First-principles data

Within HSE06 on r2SCAN+rVV10 geometries, anion-site S-doped P21/c monoclinic Hf0.5Zr0.5O2 at 1.56% of anion sites (stress-free, one quasi-random Hf16Zr16O63S cell) (remark: not checked against measurements) is found to have an E − E_Pca2_1 of -64.5 meV per formula unit.
antipolar orthorhombic Pbca ZrO2 with cation fractions of 6.25% strontium and 6.25% tungsten (stress-free, one quasi-random Zr28Sr2W2O64 cell) was studied in DFT (PBEsol) (remark: not checked against measurements), where its E − E_Pca2_1 equals -10.4 meV per formula unit.